PBE gives TiSi3O8 (space group P3m1, trigonal) (using the GeSi3O8 cell parameters) a reciprocal of the direction-averaged inverse hole effective mass of 1.498 mₑ.

PBEsol predicts that ScBiFe2O6 (space group R3, rhombohedral) (remark: doubtful) has a reciprocal of the direction-averaged inverse hole effective mass of 1.630 mₑ.

SCAN gives Ge2ZrTiO6 (space group I4mm, tetragonal) a reciprocal of the direction-averaged inverse hole effective mass of 0.681 mₑ.

GLLB-SC gives Pb3ZrTi2O9 (space group Pmm2, orthorhombic) (remark: doubtful) a reciprocal of the direction-averaged inverse hole effective mass of 0.618 mₑ.

optB88-vdW predicts that W4SeS7 (space group Cm) (-2% biaxial strain in the (100) plane) has a reciprocal of the direction-averaged inverse hole effective mass of 0.791 mₑ.

r²SCAN predicts that PbAl2ZrO6 (space group R32, rhombohedral) (using the BaAl2ZrO6 cell parameters) has a reciprocal of the direction-averaged inverse hole effective mass of 1.404 mₑ.

In experiments on unstrained SiC (6H, P63mc), the hole mass is 1 m_e. GFN1-xTB (tight binding) predicts that 6H-carborundum (space group P6_3mc, hexagonal) (+1.6% (0001) biaxial strain, out-of-plane dimension fixed) (remark: doubtful: the result may have an error that comes from the set-up or the analysis) has a reciprocal of the direction-averaged inverse hole effective mass of 0.880 mₑ.

PBE+D3(BJ) gives Ga3Al2Sb5 (space group C2, monoclinic) a reciprocal of the direction-averaged inverse hole effective mass of 0.087 mₑ.

PBEsol predicts that Cd3ZnS4 (space group Cm, monoclinic) (uniaxial [100] strain of +2.4%) has a reciprocal of the direction-averaged inverse hole effective mass of 0.345 mₑ, a strain energy of 2.374 meV/atom and a uniaxial stress σ (positive in tension) of 1.449 GPa.

LDA gives GeBi3SbS7 (space group P3m1, trigonal) (remark: doubtful: the gap is so narrow that the bands may be inverted) a reciprocal of the direction-averaged inverse hole effective mass of 0.218 mₑ.

PBE gives GeSi3O8 (space group P3, trigonal) a reciprocal of the direction-averaged inverse hole effective mass of 1.932 mₑ.

mBJ predicts that ScAlSi2O7 (space group C2, monoclinic) (remark: doubtful) has a reciprocal of the direction-averaged inverse hole effective mass of 3.443 mₑ.